Calculated properties

Calculations on the gas-phase reaction Al(iPr-amd)I2 → AlI2 + iPr-amd (iPr-amd: N,N'-diisopropylacetamidinate) with optB88-vdW//PBE0-D3(BJ) (remark: not checked against measurements) yield a Δ_rH(298 K) of 472.2 kJ/mol.

Calculations on the gas-phase reaction HCl + SiH(NH2)3 → H2 + SiCl(NH2)3 (second reactant: a molecular model of a hydride on nitride; surface modeled: silicon nitride) with r2SCAN-D4//ωB97X-D3(BJ) (remark: not checked against measurements) yield a Δ_rH(298 K) of -110.7 kJ/mol.

Calculations on the gas-phase reaction Y(OMe)3 → YH(OMe)2 + HCHO with r2SCAN-D4//PBE0-D3(BJ) (remark: not checked against measurements) yield a ΔH_rxn at 298 K of 274.6 kJ/mol.

With r2SCAN-D4//PBE0-D3(BJ), we obtain for the gas-phase reaction SiMe(OMe)3 + H2O → SiMe(OH)(OMe)2 + MeOH (remark: not checked against measurements) a ΔH_rxn at 298 K of 0.6 kJ/mol.

Calculations on the gas-phase ligand exchange WOCl4 + BH3 → WH(O)Cl3 + BH2Cl with r2SCAN-D4//ωB97X-D3(BJ) (remark: not checked against measurements) yield a Δ_rH(298 K) of -15.9 kJ/mol.

Calculations on the gas-phase reaction Mo(OEt)5 → Mo(OH)(OEt)4 + C2H4 with ωB97M(2)//PBE0-D3(BJ) (remark: not checked against measurements) yield a ΔH_rxn at 298 K of 64.6 kJ/mol.

With PW6B95-D3(BJ)//ωB97X-D3(BJ), we obtain for the homogeneous gas-phase protolytic reaction between SiH3N(CH3)2 and CH3OH producing SiH3OCH3 and HN(CH3)2 a Δ_rH(298 K) of -41.0 kJ/mol.

Calculations on the gas-phase ligand exchange ZrCl4 + SiH2Cl2 → ZrHCl3 + SiHCl3 with PBE0-D3(BJ)//ωB97X-D3(BJ) (remark: not checked against measurements) yield a Δ_rH(298 K) of 106.7 kJ/mol.